Ba3GeS4O (#160) | WC (remark: doubtful: it includes the strain energy of another functional's geometry) | Ba3GeO5–Ba3GeS5 mixing energy (P-43m endmembers as reference): -9.038 meV atom⁻¹